Relaxed structures from a DFT study of Ni on Ga's site at the Ga core of the perfect 60° dislocation in GaAs (F-43m)

They can include metastable forms and reference structures, such as a clean host or a free molecule. Learned potentials proposed many of the starting structures, and made any amorphous part.

The defect in the dipole's cell (As288Ga287Ni, charge +1, net moment 0.4 μB), relaxed in r2SCAN:
576
Lattice="18.9511 -19.7375 -0.8986 22.6495 19.7375 0.508 0 0 16.0337" pbc="T T T"
As 24.876 -0.42 -0.209
Ga 27.135 0.455 -0.197
As 23.028 -3.7 0.007
Ga 18.344 -2.875 -0.007
Ga 25.337 -2.858 0.016
Ga 23.189 -6.163 0.137
As 16.102 -3.746 0.083
As 20.633 -16.861 0.215
Ga 23.017 -16.025 0.209
As 23.185 -13.558 0.237
As 25.603 -10.277 0.228
Ga 20.933 -9.445 0.222
As 20.881 -6.984 0.16
As 27.95 -6.933 0.199
Ga 16.272 -6.186 0.222
As 30.297 -3.488 0.177
Ga 16.123 -16.018 0.28
As 16.273 -13.567 0.334
Ga 25.551 -12.768 0.251
Ga 18.581 -12.732 0.269
As 18.626 -10.276 0.268
Ga 27.949 -9.449 0.268
Ga 30.288 -6.028 0.264
Ga 14.071 -9.471 0.388
As 14.013 -7.049 0.391
Ga 11.641 -3.01 0.415
As 11.133 -0.636 0.383
As 11.786 -10.281 0.516
Ga 32.767 -2.804 0.484
Ga 9.473 -6.364 0.624
As 7.16 -7.047 0.729
As 9.467 -3.983 0.749
As 40.386 -0.436 0.674
Ga 35.873 0.51 0.739
As 33.305 -0.346 0.777
Ga 5.161 -2.857 0.88
Ni 30.797 0.678 0.943
As 36.442 2.909 0.857
Ga 32.122 3.998 0.986
Ga 34.444 7.052 0.964
As 5.696 -0.44 1.075
Ga 8.125 0.333 1.07
Ga 1.171 0.442 1.053
As 8.818 2.743 1.139
As 30.005 2.9 1.119
As 32.127 6.381 1.06
As 11.315 5.998 1.249
Ga 29.814 10.283 1.168
Ga 11.358 3.449 1.265
Ga 13.653 6.916 1.325
Ga 27.58 7.059 1.25
As 13.656 9.436 1.272
As 27.529 9.483 1.264
Ga 15.999 10.266 1.347
Ga 25.328 13.584 1.343
Ga 25.487 3.73 1.4
As 18.411 6.15 1.407
As 25.327 6.178 1.351
Ga 20.718 6.978 1.402
As 20.67 9.441 1.376
Ga 22.975 10.276 1.352
As 23.024 12.735 1.382
As 16.055 12.757 1.353
Ga 18.414 13.553 1.398
As 25.494 16.037 1.424
As 14.45 -0.537 1.546
As 16.261 2.834 1.462
As 23.241 2.857 1.506
Ga 18.567 3.684 1.492
As 18.597 16.021 1.463
Ga 20.973 16.86 1.47
As 28.707 -0.205 1.709
Ga 16.686 0.387 1.666
Ga 23.66 0.416 1.742
As 21.392 -0.434 1.752
As 19.528 -3.708 2.019
Ga 21.809 -2.876 1.981
As 26.638 -3.616 2.053
Ga 14.933 -2.922 2.068
Ga 28.974 -2.672 2.096
Ga 19.53 -16.018 2.227
Ga 22.041 -12.727 2.242
As 22.099 -10.259 2.228
Ga 24.431 -9.441 2.222
As 17.425 -7.004 2.226
As 24.405 -6.959 2.156
Ga 19.706 -6.163 2.155
Ga 26.736 -6.108 2.179
As 17.187 -16.88 2.268
As 19.708 -13.558 2.266
As 29.116 -10.325 2.291
Ga 17.487 -9.451 2.277
As 31.47 -6.902 2.303
Ga 15.179 -12.717 2.352
As 15.2 -10.284 2.379
Ga 12.87 -6.257 2.412
Ga 33.84 -6.125 2.45
As 12.746 -3.845 2.4
Ga 10.638 -9.518 2.543
As 33.97 -3.631 2.498
As 10.612 -7.119 2.601
Ga 36.405 -2.87 2.565
As 36.899 -0.431 2.709
Ga 39.311 0.428 2.685
Ga 6.071 -6.206 2.757
Ga 8.455 -3.091 2.795
Ga 32.427 0.847 2.775
As 6.152 -3.775 2.86
Ga 35.448 3.81 2.89
As 2.249 -0.417 3.049
As 33.131 3.158 2.998
As 35.532 6.23 2.955
As 9.041 -0.725 3.097
Ga 4.633 0.437 3.077
As 5.196 2.863 3.109
Ga 7.648 3.62 3.137
Ga 28.845 3.781 3.107
Ga 30.989 7.114 3.093
As 7.757 6.11 3.161
As 28.748 6.221 3.201
Ga 10.138 6.885 3.232
As 30.963 9.516 3.15
As 12.671 2.706 3.309
As 24.117 9.45 3.348
Ga 12.487 10.308 3.256
Ga 26.398 10.299 3.28
As 26.424 12.737 3.331
Ga 13.149 0.238 3.43
As 26.64 2.896 3.404
Ga 14.995 3.634 3.423
As 14.882 6.119 3.353
As 21.891 6.157 3.411
Ga 17.21 6.963 3.397
Ga 24.173 6.997 3.357
As 17.179 9.441 3.36
Ga 19.508 10.26 3.38
As 19.566 12.728 3.398
Ga 21.895 13.561 3.395
Ga 24.419 16.885 3.443
As 19.782 2.857 3.519
Ga 22.062 3.7 3.487
As 22.082 16.021 3.463
Ga 27.241 0.493 3.599
As 17.912 -0.441 3.717
As 24.959 -0.409 3.739
Ga 20.179 0.41 3.71
As 23.035 -3.694 4.012
Ga 18.343 -2.874 4
Ga 25.345 -2.853 4.008
Ga 23.194 -6.159 4.143
As 16.102 -3.745 4.091
As 20.634 -16.861 4.222
Ga 23.018 -16.024 4.216
As 23.187 -13.557 4.245
As 25.607 -10.273 4.236
Ga 20.933 -9.444 4.229
As 20.884 -6.982 4.167
As 27.958 -6.921 4.208
Ga 16.272 -6.186 4.23
As 30.322 -3.45 4.178
Ga 16.113 -16.028 4.283
As 16.272 -13.574 4.341
Ga 25.553 -12.765 4.258
Ga 18.579 -12.734 4.277
As 18.627 -10.277 4.276
Ga 27.953 -9.441 4.274
Ga 30.296 -5.998 4.273
Ga 14.071 -9.469 4.398
As 14.013 -7.048 4.4
Ga 11.64 -3.01 4.424
As 11.133 -0.636 4.393
As 11.786 -10.275 4.528
Ga 32.811 -2.736 4.492
Ga 9.472 -6.366 4.632
As 7.159 -7.049 4.737
As 40.392 -0.437 4.674
As 33.347 -0.28 4.723
Ga 35.82 0.471 4.706
As 9.466 -3.984 4.758
Ga 5.16 -2.857 4.889
As 36.444 2.874 4.862
Ga 34.442 7.059 4.983
As 5.693 -0.44 5.084
Ga 8.124 0.333 5.078
Ga 1.174 0.442 5.057
As 8.818 2.743 5.147
Ga 32.122 3.999 5.061
As 32.128 6.382 5.085
As 29.91 3.097 5.174
Ga 27.588 7.036 5.218
Ga 29.814 10.281 5.175
Ga 11.359 3.45 5.274
As 11.315 5.999 5.258
Ga 13.654 6.918 5.334
As 13.657 9.438 5.282
As 27.532 9.466 5.255
Ga 25.481 3.726 5.402
As 18.412 6.151 5.415
As 25.331 6.173 5.353
Ga 20.72 6.978 5.41
As 20.671 9.442 5.384
Ga 15.999 10.269 5.354
Ga 22.976 10.276 5.358
As 23.024 12.735 5.39
As 16.055 12.761 5.358
Ga 18.414 13.556 5.403
Ga 25.328 13.583 5.351
As 25.493 16.037 5.433
As 16.263 2.835 5.47
As 23.238 2.855 5.503
Ga 18.569 3.685 5.497
As 18.595 16.025 5.462
Ga 20.972 16.86 5.474
As 14.451 -0.536 5.554
As 21.414 -0.432 5.738
Ga 16.686 0.388 5.673
Ga 23.692 0.418 5.697
As 28.3 -0.369 5.763
As 19.529 -3.707 6.025
Ga 21.81 -2.875 5.984
As 26.615 -3.657 6.062
Ga 14.933 -2.921 6.077
Ga 28.962 -2.773 6.122
Ga 30.261 0.911 6.144
Ga 19.527 -16.021 6.233
Ga 22.038 -12.731 6.249
As 22.094 -10.265 6.236
Ga 24.426 -9.45 6.23
As 17.426 -7.004 6.234
As 24.393 -6.974 6.164
Ga 19.707 -6.163 6.162
Ga 26.721 -6.135 6.189
As 17.187 -16.883 6.272
As 19.707 -13.562 6.273
As 29.118 -10.321 6.298
Ga 17.488 -9.451 6.285
As 31.473 -6.892 6.309
Ga 15.182 -12.719 6.36
As 15.202 -10.285 6.387
Ga 12.871 -6.255 6.421
As 12.747 -3.843 6.408
Ga 33.844 -6.116 6.454
As 33.991 -3.623 6.496
Ga 10.639 -9.511 6.554
As 10.613 -7.114 6.611
Ga 36.421 -2.862 6.573
As 36.913 -0.425 6.685
Ga 39.309 0.425 6.68
Ga 6.07 -6.208 6.765
Ga 8.454 -3.092 6.803
As 6.151 -3.776 6.868
Ga 32.549 0.745 6.86
Ga 35.46 3.803 6.889
As 33.175 3.095 7.011
As 35.541 6.223 6.962
As 9.04 -0.724 7.105
As 2.244 -0.416 7.059
Ga 4.63 0.438 7.085
As 5.195 2.863 7.116
Ga 7.648 3.621 7.145
Ga 30.993 7.129 7.111
Ga 28.764 3.912 7.177
As 7.757 6.112 7.169
As 28.719 6.315 7.237
Ga 10.139 6.888 7.24
As 30.964 9.528 7.163
As 12.673 2.706 7.317
Ga 12.487 10.315 7.263
Ga 26.403 10.285 7.28
As 26.426 12.727 7.335
Ga 13.149 0.238 7.439
As 26.608 2.904 7.43
Ga 14.997 3.634 7.431
As 14.883 6.119 7.361
As 21.896 6.154 7.417
Ga 17.212 6.964 7.405
Ga 24.177 6.997 7.363
As 17.18 9.444 7.368
As 24.118 9.448 7.354
Ga 19.509 10.263 7.388
As 19.564 12.732 7.407
Ga 21.894 13.563 7.403
As 19.784 2.856 7.525
Ga 22.063 3.696 7.495
As 22.079 16.024 7.471
Ga 24.416 16.886 7.451
As 17.922 -0.44 7.719
Ga 20.193 0.41 7.706
Ga 27.055 0.484 7.709
As 24.835 -0.438 7.777
As 23.022 -3.708 8.021
Ga 18.344 -2.875 8.007
Ga 25.332 -2.874 8.02
As 16.103 -3.745 8.098
As 20.633 -16.862 8.229
Ga 23.017 -16.025 8.224
As 25.606 -10.276 8.244
Ga 20.93 -9.449 8.237
As 20.877 -6.988 8.175
As 27.958 -6.925 8.217
Ga 16.272 -6.186 8.237
Ga 23.186 -6.171 8.152
As 30.337 -3.445 8.2
Ga 16.118 -16.031 8.291
As 16.275 -13.577 8.349
As 23.186 -13.558 8.253
Ga 25.552 -12.766 8.267
Ga 18.58 -12.736 8.285
As 18.625 -10.28 8.284
Ga 27.954 -9.444 8.284
Ga 30.3 -6.001 8.284
Ga 14.071 -9.471 8.405
As 14.014 -7.049 8.407
Ga 11.641 -3.008 8.433
As 11.133 -0.634 8.401
As 11.787 -10.279 8.534
Ga 32.863 -2.749 8.509
Ga 9.472 -6.363 8.642
As 7.159 -7.044 8.748
As 40.381 -0.432 8.684
Ga 35.898 0.445 8.725
As 9.467 -3.981 8.767
As 33.509 -0.331 8.781
Ga 5.158 -2.856 8.896
As 36.459 2.868 8.866
Ga 32.135 3.979 9.041
Ga 34.444 7.054 8.986
As 5.691 -0.439 9.092
Ga 8.122 0.333 9.087
Ga 1.165 0.442 9.067
As 32.132 6.367 9.088
As 8.817 2.743 9.155
As 29.896 3.128 9.172
Ga 29.813 10.286 9.188
Ga 11.359 3.45 9.281
As 11.316 6 9.265
Ga 13.654 6.919 9.341
Ga 27.569 7.067 9.266
As 13.658 9.44 9.288
As 27.525 9.489 9.28
Ga 25.462 3.735 9.43
As 18.415 6.15 9.422
As 25.321 6.181 9.371
Ga 20.723 6.978 9.418
As 20.672 9.442 9.392
Ga 16 10.273 9.362
Ga 22.978 10.276 9.367
As 23.023 12.736 9.398
As 16.055 12.766 9.366
Ga 18.414 13.56 9.413
Ga 25.329 13.58 9.356
As 25.492 16.036 9.44
As 16.266 2.834 9.478
As 23.225 2.856 9.522
Ga 18.573 3.683 9.507
As 18.597 16.029 9.476
Ga 20.972 16.864 9.485
As 14.457 -0.536 9.561
Ga 16.695 0.387 9.679
Ga 23.638 0.416 9.744
As 21.378 -0.44 9.763
As 28.274 -0.364 9.777
As 19.524 -3.712 10.035
Ga 21.804 -2.881 9.996
Ga 30.257 0.909 10.049
As 26.605 -3.662 10.073
Ga 14.935 -2.921 10.085
Ga 28.947 -2.774 10.125
Ga 19.532 -16.021 10.242
As 22.093 -10.267 10.244
Ga 24.425 -9.454 10.238
As 17.423 -7.007 10.242
As 24.39 -6.978 10.173
Ga 19.704 -6.167 10.171
Ga 26.718 -6.141 10.196
As 17.195 -16.883 10.281
As 19.708 -13.562 10.282
Ga 22.039 -12.732 10.258
As 29.117 -10.324 10.307
Ga 17.486 -9.454 10.293
As 31.472 -6.898 10.32
Ga 15.182 -12.722 10.366
As 15.201 -10.288 10.394
Ga 12.872 -6.255 10.428
As 12.748 -3.842 10.416
Ga 33.845 -6.126 10.471
As 33.994 -3.637 10.529
Ga 10.639 -9.512 10.56
As 10.614 -7.115 10.618
Ga 36.426 -2.865 10.593
As 36.93 -0.43 10.732
Ga 39.318 0.424 10.71
Ga 6.069 -6.202 10.774
Ga 8.454 -3.09 10.812
Ga 32.535 0.738 10.796
As 6.151 -3.772 10.876
Ga 35.459 3.797 10.883
As 33.173 3.083 11.006
As 35.54 6.218 10.966
As 9.042 -0.723 11.113
As 2.239 -0.415 11.068
Ga 4.626 0.437 11.095
As 5.193 2.862 11.126
Ga 30.997 7.12 11.115
Ga 7.647 3.619 11.154
Ga 28.773 3.887 11.217
As 7.756 6.11 11.177
Ga 10.138 6.885 11.249
As 30.965 9.522 11.169
As 12.673 2.706 11.324
As 28.726 6.299 11.256
Ga 12.487 10.31 11.272
Ga 26.396 10.3 11.301
As 26.423 12.738 11.349
Ga 13.152 0.238 11.444
As 26.605 2.909 11.448
Ga 14.998 3.634 11.438
As 14.884 6.119 11.368
As 21.891 6.155 11.431
Ga 17.212 6.964 11.412
Ga 24.172 6.999 11.382
As 17.18 9.444 11.375
As 24.115 9.451 11.366
Ga 19.509 10.264 11.396
As 19.564 12.733 11.416
Ga 21.894 13.564 11.412
As 19.784 2.857 11.541
Ga 22.063 3.698 11.517
As 22.078 16.026 11.481
Ga 24.416 16.885 11.46
As 17.915 -0.441 11.736
Ga 20.182 0.41 11.732
Ga 27.065 0.496 11.743
As 24.842 -0.434 11.794
As 23.02 -3.707 12.031
Ga 18.344 -2.875 12.017
Ga 25.327 -2.871 12.034
As 16.102 -3.746 12.107
As 20.632 -16.862 12.241
Ga 23.016 -16.026 12.235
Ga 20.93 -9.449 12.246
As 20.877 -6.988 12.184
As 27.953 -6.931 12.226
Ga 16.272 -6.187 12.246
Ga 23.185 -6.171 12.161
As 30.317 -3.457 12.205
Ga 16.123 -16.03 12.294
As 23.185 -13.559 12.262
Ga 25.551 -12.768 12.276
Ga 18.58 -12.736 12.292
As 18.625 -10.28 12.293
As 25.605 -10.278 12.253
Ga 27.952 -9.448 12.292
Ga 30.293 -6.011 12.292
As 16.275 -13.575 12.356
Ga 14.07 -9.472 12.412
As 14.013 -7.049 12.415
Ga 11.641 -3.008 12.44
As 11.135 -0.634 12.408
As 11.786 -10.281 12.54
Ga 32.824 -2.761 12.523
Ga 9.473 -6.363 12.649
As 40.385 -0.434 12.709
Ga 35.849 0.457 12.741
As 7.159 -7.043 12.753
As 9.467 -3.981 12.774
As 33.411 -0.319 12.78
Ga 5.159 -2.855 12.906
As 36.461 2.869 12.865
Ga 32.133 3.966 13.035
Ga 34.441 7.052 12.988
As 5.692 -0.439 13.1
Ga 8.123 0.333 13.094
Ga 1.169 0.442 13.084
As 32.131 6.357 13.093
As 8.817 2.743 13.164
As 29.918 3.073 13.202
Ga 29.813 10.288 13.191
Ga 11.359 3.449 13.29
As 11.315 5.998 13.274
Ga 13.654 6.915 13.349
Ga 27.572 7.063 13.276
As 13.658 9.435 13.296
As 27.527 9.487 13.289
As 18.411 6.151 13.432
As 25.324 6.177 13.383
Ga 20.719 6.979 13.43
As 20.67 9.442 13.401
Ga 16.001 10.266 13.372
Ga 22.975 10.278 13.377
As 23.023 12.737 13.407
As 16.057 12.756 13.379
Ga 18.415 13.557 13.426
Ga 25.327 13.585 13.369
As 25.492 16.039 13.45
As 16.262 2.834 13.487
As 23.238 2.858 13.54
Ga 18.568 3.684 13.518
Ga 25.484 3.73 13.467
As 18.596 16.027 13.496
Ga 20.972 16.862 13.499
As 14.451 -0.537 13.571
Ga 16.687 0.387 13.692
As 21.395 -0.434 13.78
As 28.267 -0.366 13.804
Ga 23.664 0.421 13.771
As 19.527 -3.709 14.044
Ga 21.808 -2.877 14.008
As 26.602 -3.66 14.083
Ga 14.934 -2.921 14.093
Ga 28.943 -2.774 14.135
Ga 24.424 -9.454 14.247
As 24.389 -6.978 14.182
Ga 19.706 -6.164 14.181
Ga 26.715 -6.14 14.204
As 17.182 -16.88 14.295
Ga 19.527 -16.02 14.253
As 19.705 -13.562 14.292
Ga 22.037 -12.732 14.267
As 22.092 -10.267 14.253
As 29.116 -10.326 14.316
Ga 17.489 -9.45 14.301
As 17.425 -7.004 14.251
As 31.47 -6.907 14.325
Ga 15.187 -12.714 14.372
As 15.203 -10.282 14.403
Ga 12.872 -6.255 14.437
As 12.747 -3.843 14.424
Ga 30.169 0.946 14.368
Ga 33.841 -6.133 14.477
As 33.978 -3.642 14.534
Ga 10.641 -9.512 14.567
As 10.615 -7.114 14.626
Ga 36.407 -2.868 14.607
As 36.881 -0.424 14.746
Ga 39.301 0.429 14.723
Ga 6.07 -6.206 14.782
Ga 8.455 -3.091 14.82
Ga 32.582 0.786 14.828
As 6.152 -3.775 14.885
Ga 35.485 3.816 14.877
As 33.201 3.12 15.008
As 35.545 6.232 14.972
As 9.04 -0.725 15.121
As 2.248 -0.416 15.079
Ga 4.633 0.437 15.104
As 5.195 2.863 15.135
Ga 30.994 7.132 15.112
Ga 7.648 3.619 15.163
As 7.756 6.11 15.187
As 30.966 9.531 15.172
As 12.671 2.705 15.333
Ga 28.836 3.89 15.256
As 28.731 6.3 15.264
Ga 10.138 6.884 15.257
Ga 12.487 10.304 15.278
Ga 26.398 10.296 15.309
Ga 14.995 3.633 15.448
As 14.882 6.118 15.378
As 21.892 6.156 15.438
Ga 17.21 6.962 15.422
Ga 24.173 7.002 15.389
As 17.179 9.441 15.386
As 24.115 9.453 15.374
Ga 19.508 10.261 15.405
As 19.566 12.729 15.425
As 26.424 12.735 15.357
Ga 21.895 13.561 15.422
Ga 13.149 0.238 15.455
As 19.781 2.857 15.548
As 26.657 2.886 15.459
Ga 22.061 3.697 15.525
As 22.082 16.022 15.491
Ga 24.418 16.886 15.47
As 17.914 -0.441 15.744
Ga 20.182 0.411 15.74
